{"formula": "MgO", "sg": "Fm-3m", "case": "Tc-on-Mg substitution (Tc(Mg)), charge +2, spin 3/2, about Oh symmetry, nucleus: Tc with 6 O at 2.02 Å, part of the defect and with the most spin", "xc": "PBEsol on HSE06 geometries", "remark": "not checked against measurements", "quadrupole coupling eQVzz/h of ⁹⁹Tc [MHz]": 0.00}
{"formula": "wurtzite GaN", "sg": "P63mc", "case": "Tc on Ga's site, charge +2, spin 1, about C3v symmetry, nucleus: Tc with 4 N at 1.90 to 1.92 Å, part of the defect and with the most spin", "xc": "HSE06 hybrid DFT", "remark": "not checked against measurements", "quadrupole coupling eQVzz/h of ⁹⁹Tc [MHz]": -3.13, "field-gradient asymmetry η": 0.00}